First-principles data

[GGA-PBEsol] SrPt3Si (P4mm, tetragonal): G-modulus = 62 GPa, tensile modulus = 163 GPa